Computed values

At the rSCAN level, Co$_{2}$NiPd in P2$_{1}$/m, #11 (ε$_{biax}$ = +2% in the (100) plane) shows a density of states within about 0.2 eV of the Fermi level of 0.822 states/eV per atom, a spin polarisation near the Fermi level of -67.20 % and a largest spin moment on one atom of 1.956 μB.

According to r²SCAN+rVV10, Ti2PtS4Se2 in P-3m1 has a density of states within about 0.2 eV of the Fermi level of 0.105 states/eV per atom.

At the r2SCAN meta-GGA level, MoRu in P-6m2, #187 shows a density of states within about 0.2 eV of the Fermi level of 0.824 states/eV per atom and a mean Fermi velocity of 5.328 10⁵ m/s.

According to DFT (PBE), Al$_{4}$IrPt$_{3}$ in R3, #146 (under uniaxial strain of -1% in the [0001] direction) has a density of states within about 0.2 eV of the Fermi level of 0.447 states/eV per atom, an energy relative to the unstrained cell of 0.859 meV/atom and a uniaxial stress, positive in tension of -1.847 GPa.

According to DFT (PBEsol), Mo$_{3}$N$_{4}$V in P2/m, #10 has a density of states within about 0.2 eV of the Fermi level of 0.519 states/eV per atom.

According to DFT-LDA, CuO$_{4}$Sn$_{3}$ in P4mm, #99 has a density of states within about 0.2 eV of the Fermi level of 0.226 states/eV per atom.

According to PBEsol+D3(BJ), ordered NaIn$_{0.5}$Ga$_{0.5}$ in F-43m, #216 has a density of states within about 0.2 eV of the Fermi level of 0.178 states/eV per atom and a mean Fermi velocity of 7.272 10⁵ m/s.

According to WC, BiMgReSb in I4/mmm, #139 (at 1 gigapascals) has a density of states within about 0.2 eV of the Fermi level of 0.775 states/eV per atom.

At the r2SCAN meta-GGA level, NiRu in P4/mmm, #123 shows a density of states within about 0.2 eV of the Fermi level of 1.217 states/eV per atom and a mean Fermi velocity of 4.101 10⁵ m/s.

According to revPBE, Al$_{2}$NbNi in I-4m2, #119 has a density of states within about 0.2 eV of the Fermi level of 0.884 states/eV per atom and a mean Fermi velocity of 2.836 10⁵ m/s.

At the DFT (PBE) level, As$_{2}$InPSc$_{2}$ in P-6m2, #187 shows a density of states within about 0.2 eV of the Fermi level of 0.253 states/eV per atom.

According to DFT (PBE), yttrium nickel borocarbide in I4/mmm, #139 (at 10 gigapascals) has a density of states within about 0.2 eV of the Fermi level of 0.471 states/eV per atom.

At the RPBE level, AlGaO$_{3}$ in Pm-3m, #221 shows a density of states within about 0.2 eV of the Fermi level of 0.466 states/eV per atom.

According to DFT-LDA, ordered Si$_{0.5}$Ge$_{0.5}$ in P6$_{3}$/mmc, #194 (remark: doubtful) has a density of states within about 0.2 eV of the Fermi level of 0.327 states/eV per atom.

At the DFT-LDA level, Al$_{2}$O$_{6}$PbSn in P4/mmm, #123 (remark: doubtful) shows a density of states within about 0.2 eV of the Fermi level of 0.192 states/eV per atom.

According to RPBE, Hf2ZrN2 in R3m (remark: doubtful: the average over energy may be far from the value at the Fermi level itself, and can even change the other way) has a density of states within about 0.2 eV of the Fermi level of 0.378 states/eV per atom.

According to DFT (PBE), cobalt monoarsenide in Pnma, #62 has a density of states within about 0.2 eV of the Fermi level of 0.583 states/eV per atom, a spin polarisation near the Fermi level of 14.09 % and a largest spin moment on one atom of 0.261 μB.

According to DFT (PBEsol), GST-124 in R-3m, #166 (ε$_{biax}$ = -2.4% in the (0001) plane) (remark: doubtful) has a density of states within about 0.2 eV of the Fermi level of 0.349 states/eV per atom.

According to vdW-DF-C09, Cu$_{5}$IrTaTi$_{3}$ in Amm2, #38 (at 8 gigapascals) has a density of states within about 0.2 eV of the Fermi level of 0.512 states/eV per atom.

At the DFT (PBEsol) level, ordered Ta$_{0.5}$Nb$_{0.5}$Ge$_{2}$ in F222, #22 shows a density of states within about 0.2 eV of the Fermi level of 0.396 states/eV per atom.

At the WC level, MoNb in Cmmm, #65 (+2.25% shear, axes [010] and [100]) shows a density of states within about 0.2 eV of the Fermi level of 0.639 states/eV per atom and a mean Fermi velocity of 7.487 10⁵ m/s.

According to DFT-LDA, Al$_{5}$Ni in C2/m, #12 (ε$_{biax}$ = +4.5% in the (001) plane) has a density of states within about 0.2 eV of the Fermi level of 0.423 states/eV per atom.

At the DFT (PBE) level, ordered Si$_{0.5}$Sn$_{0.5}$ in P-3m1, #164 shows a density of states within about 0.2 eV of the Fermi level of 0.305 states/eV per atom.

According to PW91, AlPt$_{3}$SnZn$_{3}$ in Amm2, #38 has a density of states within about 0.2 eV of the Fermi level of 0.296 states/eV per atom.